Computed values

We ran DFT-PBEsol on P substituting for N in Ca4Sn2N in I41/amd (1 in 4) and found that its DOS within ~0.4 eV of EF is 0.485 states/eV per atom.
When an AuLaAs(11-20) slab in P3m1, trigonal (6.6 Å film) is calculated with HISS, the DOS within ~0.2 eV of EF is 0.320 states/eV per atom.
We ran DFT-PBEsol on a RhTi2(001) slab in I4/mmm, tetragonal (19.4 Å film) and found that its DOS within ~0.2 eV of EF is 1.045 states/eV per atom.
When a neutral lead vacancy in PbRhZrLi in F-43m, cubic (32-atom cell) is calculated with DFT (LDA), the calculated max. energy gap near EF is 0.733 eV and the calculated energy of the lowest unoccupied state relative to the highest occupied state is 0.000 eV.
When SnBaS3 in C2/m, monoclinic is calculated with DFT-HSE06, the calculated band-gap energy is 2.89 eV.
When Sc3NO3 in P21/m, monoclinic is calculated with DFT-PBEsol, the E_f is -3.11 eV/atom.
We ran r2SCAN+SOC on an AgBaSb(100) slab in I41md, tetragonal (7.1 Å film) (remark: doubtful: it includes the strain energy of another functional's geometry) and found that its surface energy is 0.84 J/m^2.
We ran BEEF-vdW on a lithium dopant on a lead site (next to 6 Se) in ordered PbSe0.4Te0.6 in C2/m, monoclinic (1 in 15) (remark: doubtful: it includes the strain energy of another functional's geometry) and found that its substitution energy is -0.07 eV.